Calculated properties

## ZnCr0.5V1.5O4 (space group I41/a, tetragonal), random substitutional alloy
r²SCAN+U results
volume: 10.6 Å³/atom

## GaS2 (space group P-1), (10-1) surface, ending in S over Ga, from the bulk band edges
HSE06 hybrid DFT results
ionization energy: 6.47 eV